orthorhombic Sr23RhHf4O32 (Amm2, orthorhombic) by DFT (r2SCAN) => enthalpy of formation -3.06 eV atom⁻¹